Calculated properties

formula; functional; height of Pd above the clean surface's top atoms [Å]; displacement of Pd from the lattice site [Å]; distance from Pd to the nearest Rh [Å]; Bader charge of Pd [e]; largest displacement of a host atom [Å]
substitutional Pd at a site 1.8 Å below the Rh(100) surface; rev-vdW-DF2; -1.84; 0.01; 2.67; -0.04; 0.02